First-principles data

Q: What does PBEsol on HSE06 geometries give for the V_{Al}–H_{i} center in wurtzite aluminum nitride [P6_3mc, No. 186] (charge +1, spin 3/2, about Cs symmetry, nucleus: Al with 4 N at 1.87 to 1.89 Å, 1.89 Å from the atom with the most spin) (remark: a state with opposed spins is lower; the ground state is unsure; the isotropic part lacks core polarization)?
A: The isotropic ²⁷Al hyperfine coupling a is -7.98 MHz and the axial ²⁷Al hyperfine coupling b (A∥ = a + 2b) is 0.33 MHz.